## Zr3O3N2 (Cmc21)
DFT-r2SCAN results
maximum polar LO phonon wavenumber: 863 cm-1

## La3SiO2N3 (Fmm2)
DFT-r2SCAN results
maximum polar LO phonon wavenumber: 912 cm-1

## La2MnVO6 (P21/c)
r2SCAN+U and HSE06 results
maximum polar LO phonon wavenumber: 673 cm-1

## Li2EuGeS4 (I-42m)
r2SCAN and HSE06 results
maximum polar LO phonon wavenumber: 452 cm-1

## Al6(BO3)5F3 (P63/m)
DFT-r2SCAN results
maximum polar LO phonon wavenumber: 1446 cm-1

## MgS (R3m)
DFT-r2SCAN results
maximum polar LO phonon wavenumber: 434 cm-1
measured: MgS (NaCl type, Fm-3m): zone-centre LO phonon = 430 cm⁻¹

## FeTa3(PO4)6 (R3)
r2SCAN+U and HSE06 results
maximum polar LO phonon wavenumber: 1304 cm-1

## spinel Cu2GeO4 (I41/amd)
PBEsol+U results
maximum polar LO phonon wavenumber: 753 cm-1

## ordered Hg0.5Zn0.5Se (P-4m2)
r2SCAN and r2SCAN+rVV10 results
maximum polar LO phonon wavenumber: 223 cm-1

## cubic BaSnO3
DFT-r2SCAN results
maximum polar LO phonon wavenumber: 710 cm-1

## CaNb2O(P4O13)(P2O7) (C2/m)
DFT-r2SCAN results
maximum polar LO phonon wavenumber: 1330 cm-1

## ZnMnSnO4 (P4122)
r2SCAN+U and HSE06 results
maximum polar LO phonon wavenumber: 657 cm-1

## MgAl2Te2Se2 (P1)
r2SCAN and r2SCAN+rVV10 results
maximum polar LO phonon wavenumber: 379 cm-1

## Mg3MoN4 (Pmn21)
DFT-r2SCAN results
maximum polar LO phonon wavenumber: 882 cm-1

## Ba7Cl2F12 (P-6)
DFT-r2SCAN results
maximum polar LO phonon wavenumber: 355 cm-1

## Cs6OCl4 (R-3c)
r2SCAN and r2SCAN+rVV10 results
maximum polar LO phonon wavenumber: 263 cm-1

## RbMnF4·H2O (C2/c)
r2SCAN+U and HSE06 results
maximum polar LO phonon wavenumber: 3621 cm-1

## MnInGaO4 (Imma)
r2SCAN+U and HSE06 results
maximum polar LO phonon wavenumber: 667 cm-1

## La2ZnTi2O8 (P-4m2)
DFT-r2SCAN results
maximum polar LO phonon wavenumber: 844 cm-1

## AgPd(SO4)2 (C2/m)
r2SCAN and PBEsol+U results
maximum polar LO phonon wavenumber: 1238 cm-1

## Ba2MnTeO6 (Fm-3m)
r2SCAN+U and HSE06 results
maximum polar LO phonon wavenumber: 681 cm-1

## ordered SnTe0.5S1.5 (C2/m)
r2SCAN and r2SCAN+rVV10 results
maximum polar LO phonon wavenumber: 324 cm-1

## AcBr3 (P63/m)
r2SCAN and r2SCAN+rVV10 results
maximum polar LO phonon wavenumber: 164 cm-1

## Bi3O4Cl (C2/c)
DFT-r2SCAN results
maximum polar LO phonon wavenumber: 639 cm-1